Simulation summary

At the r2SCAN+rVV10 level, HBr-adsorbed AlN(10-10) (surface density 4.3 HBr nm⁻², no preadsorbed species) (cell area 0.93 nm²) shows a mean atoms-in-molecules (AIM) charge by Bader partitioning for added H with N coordination number 1 of 0.40 e and an average H-N distance for added H with 1 bonded N neighbors of 1.026 Å.

According to r2SCAN+rVV10, a rearranged form of fluorinated β-Ga2O3(010), with terminal F and bridging F, after adsorbing 5.8 HF per nm² (1.37 nm² cell) (remark: a rebuilt layer, which a real surface needn't reach) has a mean atoms-in-molecules (AIM) charge by Bader partitioning for added H with O coordination number 1 of 0.67 e and an average H-O distance for added H with 1 bonded O neighbors of 0.993 Å.

At the r2SCAN+rVV10 level, initially unpassivated, dimerized silicon (100) in the buckled p(2×2) structure, after adsorbing 1.7 hydrogen atoms per nm² (cell area 1.18 nm²) shows a mean atoms-in-molecules (AIM) charge by Bader partitioning for added H with Si coordination number 1 of -0.66 e and an average H-Si distance for added H with 1 bonded Si neighbors of 1.492 Å.

According to r2SCAN+rVV10, O adsorbed on clean Cu(111), coverage 6.1 nm⁻² (cell area 0.66 nm²) has a mean Bader charge (added O bonded to 3 Cu, in an hcp hollow) of -0.97 e and a mean O-Cu bond length (added O bonded to 3 Cu, in an hcp hollow) of 1.865 Å.

At the r2SCAN+rVV10 level, α-Al2O3(0001) (initially bare) at a coverage of 2.9 HF/nm² (cell area 1.37 nm²) shows a mean atoms-in-molecules (AIM) charge by Bader partitioning for added H with O coordination number 1 of 0.64 e and an average H-O distance for added H with 1 bonded O neighbors of 0.970 Å.

According to r2SCAN+rVV10, H adsorbed on clean Al(100), coverage 0.8 nm⁻² (cell area 1.27 nm²) has a mean atoms-in-molecules (AIM) charge by Bader partitioning for added H with Al coordination number 2 of -0.86 e and an average H-Al distance for added H with 2 bonded Al neighbors of 1.769 Å.

At the r2SCAN+rVV10 level, β-Si3N4(0001) with 6.0 NH2 and 6.0 NH per nm², after adsorbing 4.0 HF per nm² (1.50 nm² cell) shows a mean atoms-in-molecules (AIM) charge by Bader partitioning for added H with N coordination number 1 of 0.47 e and an average H-N distance for added H with 1 bonded N neighbors of 1.048 Å.

At the r2SCAN+rVV10 level, initially bare TiN(100), after adsorbing 11.2 Br per nm² (0.71 nm² cell) (remark: a rebuilt layer, which a real surface needn't reach) shows a mean atoms-in-molecules (AIM) charge by Bader partitioning for added Br with Ti coordination number 1 of -0.46 e and an average Br-Ti distance for added Br with 1 bonded Ti neighbors of 2.359 Å.

According to r2SCAN+rVV10, initially clean m-HfO2(-111) after O → 2 F exchange at 3.1 O sites per nm² (cell area 1.31 nm²) has a mean atoms-in-molecules (AIM) charge by Bader partitioning for added F with Hf coordination number 2 of -0.77 e and an average F-Hf distance for added F with 2 bonded Hf neighbors of 2.174 Å.

According to r2SCAN+rVV10, HF-adsorbed GaN(10-10) (surface density 2.0 HF nm⁻², no preadsorbed species) (cell area 0.99 nm²) has a mean atoms-in-molecules (AIM) charge by Bader partitioning for added F with Ga coordination number 1 of -0.77 e and an average F-Ga distance for added F with 1 bonded Ga neighbors of 1.778 Å.

At the r2SCAN+rVV10 level, the initially bare amorphous InGaZnO4 surface after substitution of 2 Cl for each of 3.4 O atoms per nm² (cell area 1.16 nm²) (remark: a rebuilt layer, which a real surface needn't reach; one patch of a glass that a learned potential made) shows a mean atoms-in-molecules (AIM) charge by Bader partitioning for added Cl with Ga coordination number 1 of -0.59 e and an average Cl-Ga distance for added Cl with 1 bonded Ga neighbors of 2.142 Å.

According to r2SCAN+rVV10, O adsorbed on clean Rh(100), coverage 7.0 nm⁻² (cell area 1.15 nm²) (remark: its electronic state is in doubt) has a mean atoms-in-molecules (AIM) charge by Bader partitioning for added O with Rh coordination number 3 of -0.80 e and an average O-Rh distance for added O with 3 bonded Rh neighbors of 2.009 Å.

According to r2SCAN+rVV10, initially bare Ag(100), after adsorbing 9.0 Cl per nm² (1.33 nm² cell) (remark: a rebuilt layer, which a real surface needn't reach) has a mean atoms-in-molecules (AIM) charge by Bader partitioning for added Cl with Ag coordination number 3 of -0.53 e and an average Cl-Ag distance for added Cl with 3 bonded Ag neighbors of 2.578 Å.

According to r2SCAN+rVV10, HCl/m-ZrO2(-111) at a coverage of 10.5 HCl per nm², starting from the clean surface (cell area 1.33 nm²) (remark: a rebuilt layer, which a real surface needn't reach) has a mean atoms-in-molecules (AIM) charge by Bader partitioning for added H with O coordination number 1 of 0.65 e and an average H-O distance for added H with 1 bonded O neighbors of 1.004 Å.

At the r2SCAN+rVV10 level, a rearranged form of amorphous SiO2 with F, after adsorbing 2.8 HF per nm² (1.45 nm² cell) (remark: a rebuilt layer, which a real surface needn't reach; one patch of a glass that a learned potential made) shows a mean atoms-in-molecules (AIM) charge by Bader partitioning for added H with O coordination number 1 of 0.63 e and an average H-O distance for added H with 1 bonded O neighbors of 0.969 Å.

According to r2SCAN+rVV10, Br adsorbed on clean Mo(110), coverage 1.2 nm⁻² (cell area 0.84 nm²) has a mean atoms-in-molecules (AIM) charge by Bader partitioning for added Br with Mo coordination number 3 of -0.56 e and an average Br-Mo distance for added Br with 3 bonded Mo neighbors of 2.686 Å.